At the PBEsol ΔSCF on r2SCAN+rVV10 geometries level, a surface Zn atom (bonded to 4 O, and to F of the adsorbate; 1.2 Å below the adsorbate-free surface's top heavy atom) beside intact adsorbed BF3 on hydroxylated (0001) slab of wurtzite ZnO (bridging OH: 5.6 nm⁻²) (coverage 0.92 per nm²) (remark: its lab check passed, but had no case like this; the slab has an unscreened polarization field; the slab's own field lowers the top's lines by roughly 0.2 eV against the substrate's; its calibration, in a metal, may not carry over; a bond of the surface opens) shows a core-level Zn 2p3/2 binding energy (from the vacuum level of the adsorbate-free surface, calibrated to one measured line) of 1024.48 eV.